Computed values

hexagonal ScHfZr6 (space group P-6m2) | DFT (PBEsol) | density of states within about 0.2 eV of the Fermi energy 0.730 states/eV per atom
monoclinic HgAsP (space group C2), -1.2% uniaxial strain along [010] | DFT (r2SCAN) | density of states within about 0.2 eV of the Fermi energy 0.287 states/eV per atom
tetragonal PbGe3 (space group P-4m2) | DFT (PBEsol) | density of states within about 0.2 eV of the Fermi energy 0.119 states/eV per atom
cubic Hf2Co6B (space group Fm-3m), -0.75% biaxial strain in the (001) plane | SCAN | density of states within about 0.2 eV of the Fermi energy 0.268 states/eV per atom | electron spin polarization in an energy window around EF -86.12 % | largest atomic spin magnetic moment 0.696 μ_B
BaAu2P2 (space group I4/mmm) | DFT (r2SCAN) | density of states within about 0.2 eV of the Fermi energy 0.190 states/eV per atom
trigonal V4Si2CN (space group P-3m1) | hybrid DFT (HSE06) | density of states within about 0.2 eV of the Fermi energy 0.433 states/eV per atom | modulus of rigidity (Hill average) 111.1 GPa | modulus of elasticity (Hill average) 288.3 GPa | single-crystal elastic constant C11 316.1 GPa | single-crystal elastic constant C12 166.2 GPa | single-crystal elastic constant C13 204.0 GPa
tetragonal Ba2AlBi5 (space group I4mm) | BLYP | density of states within about 0.2 eV of the Fermi energy 0.615 states/eV per atom
tetragonal HfPd8 (space group I4/mmm) | hybrid DFT (HSE06) | density of states within about 0.2 eV of the Fermi energy 0.573 states/eV per atom
Cu2PbSe2Te (space group Imm2) | OFR2 | density of states within about 0.2 eV of the Fermi energy 0.641 states/eV per atom
orthorhombic SrCuO2 (space group Cmcm), -2.4% uniaxial strain along [001] | DFT (r2SCAN) | density of states within about 0.2 eV of the Fermi energy 0.171 states/eV per atom | elastic strain energy 5.513 meV atom⁻¹ | applied uniaxial stress (σ > 0 for tension) -5.003 GPa
tetragonal TiV5Mo2 (space group I4/mmm) | optB88-vdW | density of states within about 0.2 eV of the Fermi energy 1.610 states/eV per atom
TiMo2TaSi4 (space group Pmm2), +2.4% biaxial strain in the (100) plane | LAK | density of states within about 0.2 eV of the Fermi energy 0.419 states/eV per atom
rhombohedral CaPt4In2Sn (space group R-3m), on the lattice of CaAu4In2Sn | BLYP (remark: doubtful) | density of states within about 0.2 eV of the Fermi energy 0.386 states/eV per atom
monoclinic ZrTiTe4 (space group P2/m), -2.4% biaxial strain in the (100) plane | DFT (LDA) (remark: doubtful: the average over energy may be far from the value at the Fermi level itself, and can even change the other way) | density of states within about 0.2 eV of the Fermi energy 0.383 states/eV per atom
orthorhombic NbWRuCu5 (space group Pmm2) | DFT (LDA) (remark: doubtful: the average over energy may be far from the value at the Fermi level itself, and can even change the other way) | density of states within about 0.2 eV of the Fermi energy 1.034 states/eV per atom
rhombohedral Y2TeS (space group R-3m) | DFT (PBEsol) | density of states within about 0.2 eV of the Fermi energy 0.363 states/eV per atom | ⟨vF⟩ 3.863 10⁵ m/s
trigonal SnTi2SSe5 (space group P3m1) | rev-vdW-DF2 | density of states within about 0.2 eV of the Fermi energy 0.277 states/eV per atom
Ga2AlBP3Sb (space group P3m1), +0.75% biaxial strain in the (0001) plane | hybrid DFT (HSE06) | density of states within about 0.2 eV of the Fermi energy 0.061 states/eV per atom
orthorhombic MgTiAg4 (space group Cmmm), +1.5% uniaxial strain along [100] | SCAN+rVV10 | density of states within about 0.2 eV of the Fermi energy 0.436 states/eV per atom
orthorhombic CaPdS2O (space group Cmcm), on the lattice of SrPdS2O | r2SCAN+D3(BJ)-ATM | density of states within about 0.2 eV of the Fermi energy 0.396 states/eV per atom
Ag8Ga (space group I4/mmm) | r2SCAN+SOC (remark: doubtful) | density of states within about 0.2 eV of the Fermi energy 0.285 states/eV per atom
tetragonal CaFeCoC2 (space group I-4m2) | HISS | density of states within about 0.2 eV of the Fermi energy 0.174 states/eV per atom | modulus of rigidity (Hill average) 89.88 GPa | modulus of elasticity (Hill average) 224.9 GPa | single-crystal elastic constant C11 450.1 GPa | single-crystal elastic constant C12 79.75 GPa | single-crystal elastic constant C13 46.98 GPa
YPt2Ge2 (space group I4/mmm) | r2SCAN+rVV10 | density of states within about 0.2 eV of the Fermi energy 0.491 states/eV per atom
tetragonal VCoGe2 (space group P4/nmm), +0.5% biaxial strain in the (001) plane | HISS | density of states within about 0.2 eV of the Fermi energy 0.237 states/eV per atom
Nb2NiAl3 (space group R-3m) | N12 | density of states within about 0.2 eV of the Fermi energy 0.628 states/eV per atom
orthorhombic NiCu5 (space group Cmmm), at 2.5 GPa | vdW-DF2 | density of states within about 0.2 eV of the Fermi energy 0.380 states/eV per atom
Co3CuInBi (space group P3m1) | DFT (PBEsol) | density of states within about 0.2 eV of the Fermi energy 0.828 states/eV per atom | electron spin polarization in an energy window around EF 7.63 % | largest atomic spin magnetic moment 0.548 μ_B
tetragonal Zn2ScPd3 (space group P4/mmm) | hybrid DFT (HSE06) | density of states within about 0.2 eV of the Fermi energy 0.252 states/eV per atom
MnP-type zirconium monotelluride | DFT (PBEsol) | density of states within about 0.2 eV of the Fermi energy 0.408 states/eV per atom
rhombohedral PdZnO2 (space group R-3m), +5.4% shear strain between [1-100] and [0001] | hybrid DFT (HSE06) | density of states within about 0.2 eV of the Fermi energy 0.432 states/eV per atom | ⟨vF⟩ 6.562 10⁵ m/s
Zr2Ge (space group P4/nmm) | HSE12s | density of states within about 0.2 eV of the Fermi energy 0.553 states/eV per atom
tetragonal Nb5Ru (space group P4/mmm), +2% biaxial strain in the (001) plane, other dimensions held | DFT (r2SCAN) | density of states within about 0.2 eV of the Fermi energy 0.785 states/eV per atom | elastic strain energy 18.26 meV atom⁻¹ | half-trace of the in-plane stress tensor (compression negative) 8.616 GPa